DFT results

Task: estimate the DFT (LDA) result for the (010) surface of Na6ZnSn2 (C2/m) (5.4 Å film) (remark: doubtful: it includes the strain energy of another functional's geometry).
Answer: surface energy 0.35 J/m²

Task: estimate the DFT (PBEsol) result for the orthorhombic lithium gallate (100) surface (Pna2₁) (10.8 Å film).
Answer: surface energy 1.37 J/m²

Task: estimate the MACE-MPA-0 (machine-learned potential) result for the (001) surface of CoNiAl2 (P21) (9.1 Å film).
Answer: surface energy 2.48 J/m²

Q: What does DFT (PBEsol) give for the (100) surface of NaCuSe (P4/nmm) (4.0 Å film)?
A: The surface energy is 0.44 J/m².

Q: What does BLYP give for the (001) surface of ReSTe (F-43m) (5.1 Å film) (remark: doubtful: it includes the strain energy of another functional's geometry)?
A: The surface energy is 0.27 J/m².

Q: What does DFT (r2SCAN) give for the (11-20) surface of WC-type MoN (P-6m2) (8.6 Å film) (remark: doubtful: it includes the strain energy of another functional's geometry)?
A: The surface energy is 2.05 J/m².

Q: What does DFT (PBE) give for the (001) surface of TiTe2 (Fd-3m) (8.1 Å film) (remark: doubtful: it includes the strain energy of another functional's geometry)?
A: The surface energy is 0.32 J/m².

Task: estimate the DFT (r2SCAN) result for the (100) surface of V2RuCoGe2 (Pmn21) (5.7 Å film).
Answer: surface energy 1.97 J/m²

Q: What does DFT (PBEsol) give for the (110) surface of chalcopyrite MgSiP2 (I-42d) (4.1 Å film)?
A: The surface energy is 0.75 J/m².

When TiO2 (rutile, P42/mnm) is measured, the mean surface energy is 2.2 J/m² (anhydrous surface).
Q: What does DFT (PBEsol) give for the rutile titanium dioxide (110) surface (P4₂/mnm) (16.2 Å film)?
A: The surface energy is 0.70 J/m².

Task: estimate the DFT (r2SCAN) result for the orthorhombic RuPt (100) surface (Pmn2₁) (4.1 Å film).
Answer: surface energy 2.52 J/m²

Q: What does r2SCAN+D3(BJ) give for the orthorhombic SnPbGe₂ (100) surface (Pmn2₁) (6.6 Å film) (remark: doubtful: it includes the strain energy of another functional's geometry)?
A: The surface energy is 0.81 J/m².

Task: estimate the DFT (PBEsol) result for the rhombohedral MoSiC₂ (112̄0) surface (R3m) (6.2 Å film) (remark: doubtful: it includes the strain energy of another functional's geometry).
Answer: surface energy 2.21 J/m²

Q: What does DFT (PBE) give for the wurtzite zinc sulphide (112̄0) surface (3.8 Å film)?
A: The surface energy is 0.29 J/m².

Task: estimate the DFT (PBEsol) result for the monoclinic Ru₂GaP (100) surface (P2₁) (14.3 Å film) (remark: doubtful: it includes the strain energy of another functional's geometry).
Answer: surface energy 2.26 J/m²

Task: estimate the PET-OMat-S (machine-learned potential) result for the trigonal TiCrSb₂ (112̄0) surface (P3̄m1) (4.0 Å film).
Answer: surface energy 0.79 J/m²

Task: estimate the DFT (LDA) result for the hexagonal rubidium graphite (101̄0) surface (P6/mmm) (17.2 Å film).
Answer: surface energy 3.08 J/m²

Task: estimate the DFT (PBEsol) result for the rhombohedral MgS₂ (112̄0) surface (R3̄m) (5.9 Å film).
Answer: surface energy 0.68 J/m²

Q: What does DFT (PBE) give for the (10-10) surface of 1T-NiTe2 (P-3m1) (6.6 Å film)?
A: The surface energy is 0.35 J/m².

Task: estimate the DFT (LDA) result for the monoclinic Fe₂CoNi (010) surface (Cm) (7.5 Å film) (remark: doubtful: it includes the strain energy of another functional's geometry).
Answer: surface energy 3.18 J/m²

Q: What does DFT (r2SCAN) give for the B1 hafnium nitride (001) surface (9.1 Å film)?
A: The surface energy is 1.72 J/m².

Measurements on Nb (Im-3m) find a mean surface energy of 2.1 J/m² (high temperature, near melting point).
Task: estimate the DFT (PBEsol) result for the niobium (311) surface (4.5 Å film).
Answer: surface energy 2.69 J/m²

Q: What does WC give for the tetragonal MnSnGe (100) surface (P4/nmm) (4.3 Å film) (remark: not the ground state; doubtful: it includes the strain energy of another functional's geometry)?
A: The surface energy is 0.99 J/m².

Task: estimate the DFT (PBEsol) result for the tetragonal SnGeO₄ (110) surface (I4₁md) (4.6 Å film).
Answer: surface energy 1.06 J/m²

Q: What does DFT (PBE) give for the (010) surface of rammelsbergite (NiAs2) (Pnnm) (11.5 Å film)?
A: The surface energy is 0.95 J/m².

Q: What does DFT (PBEsol) give for the zinc-blende mercury telluride (110) surface (6.9 Å film)?
A: The surface energy is 0.20 J/m².

Q: What does DFT (PBE) give for the tetragonal YAgTe₂ (100) surface (P4̄2₁m) (13.8 Å film) (remark: doubtful: it includes the strain energy of another functional's geometry)?
A: The surface energy is 0.37 J/m².

Measurements on Sn (phase not stated) find a mean surface energy of 0.68 J/m² (at melting point).
Task: estimate the DFT (PBEsol) result for the orthorhombic tin (001) surface (Cmce) (9.7 Å film) (remark: doubtful: it includes the strain energy of another functional's geometry).
Answer: surface energy 0.45 J/m²

Task: estimate the DFT (PBEsol) result for the (11-20) surface of CuZnS2 (P3m1) (7.3 Å film).
Answer: surface energy 0.54 J/m²

Q: What does rVV10 give for the monoclinic bismuth antimonide (010) surface (P2₁/m) (6.7 Å film) (remark: doubtful: it includes the strain energy of another functional's geometry)?
A: The surface energy is 0.57 J/m².

Q: What does CHGNet 0.3.0 (machine-learned potential) give for the (10-10) surface of NiAs-type VP (P63/mmc) (13.6 Å film)?
A: The surface energy is 0.75 J/m².

Task: estimate the MACE-MPA-0 (machine-learned potential) result for the monoclinic hafnium titanate (010) surface (P2₁/m) (5.5 Å film) (remark: doubtful: the cell's symmetry or starting geometry may have kept it from a lower structure).
Answer: surface energy 0.87 J/m²